DFT results

Crystal; Case; Theory; Remark; Excess activation energy of vacancy-mediated hopping over Ta's own (hop barrier difference less vacancy binding) [eV]
Mo on Ta's site in amorphous Ru50Ta50; mean over sites; PBEsol on r²SCAN geometries; "the same calculation in r2SCAN missed its lab check; a learned potential made the glass; only 2 sites gave a value; sites were chosen for an easy hop of the host's atom"; 0.29
Mg on Ta's site in amorphous Cu50Ta50; mean over sites; r²SCAN; "this method missed its lab check; a learned potential made the glass; only 1 site gave a value; sites were chosen for an easy hop of the host's atom"; -1.21
substitutional ruthenium on an tantalum site in a-Ni50Ta50; average over sites; PBEsol on r²SCAN geometries; "the same calculation in r2SCAN missed its lab check; a learned potential made the glass; only 2 sites gave a value; sites were chosen for an easy hop of the host's atom"; 1.07
Nb on Ta's site in amorphous Ru50Ta50; mean over sites; r²SCAN; "this method missed its lab check; a learned potential made the glass; only 2 sites gave a value; sites were chosen for an easy hop of the host's atom"; -0.07
substitutional zirconium on an tantalum site in a-Ru50Ta50; average over sites; RPBE on r²SCAN geometries; "the same calculation in r2SCAN missed its lab check; a learned potential made the glass; only 2 sites gave a value; sites were chosen for an easy hop of the host's atom"; -0.55
Rh on Ta's site in amorphous Cu50Ta50; mean over sites; PBEsol on r²SCAN geometries; "the same calculation in r2SCAN missed its lab check; a learned potential made the glass; only 2 sites gave a value; sites were chosen for an easy hop of the host's atom"; 0.85
Ag on Ta's site in amorphous TaB2; mean over sites; RPBE on r²SCAN geometries; "not checked against measurements; a learned potential made the glass; some hops end in hardly any well; some hops differ from the host atom's; sites were chosen for an easy hop of the host's atom"; -1.95
substitutional tin on an tantalum site in a-Ta4N5; average over sites; RPBE on r²SCAN geometries; "not checked against measurements; a learned potential made the glass; only 1 site gave a value; sites were chosen for an easy hop of the host's atom"; -0.91
substitutional silver on an tantalum site in a-TaC; average over sites; r²SCAN; "not checked against measurements; a learned potential made the glass; some hops differ from the host atom's; other atoms move most in some hops; some hops don't start from their lowest state; only 2 sites gave a value; sites were chosen for an easy hop of the host's atom"; -1.17
W on Ta's site in amorphous Cu50Ta50; mean over sites; RPBE on r²SCAN geometries; "the same calculation in r2SCAN missed its lab check; a learned potential made the glass; some hops don't start from their lowest state; only 2 sites gave a value; sites were chosen for an easy hop of the host's atom"; 0.65
substitutional sodium on an tantalum site in a-Ru50Ta50; average over sites; PBEsol on r²SCAN geometries; "the same calculation in r2SCAN missed its lab check; a learned potential made the glass; some hops differ from the host atom's; only 1 site gave a value; sites were chosen for an easy hop of the host's atom"; -0.95
substitutional molybdenum on an tantalum site in a-Cu50Ta50; average over sites; RPBE on r²SCAN geometries; "the same calculation in r2SCAN missed its lab check; a learned potential made the glass; some hops don't start from their lowest state; only 2 sites gave a value; sites were chosen for an easy hop of the host's atom"; 0.53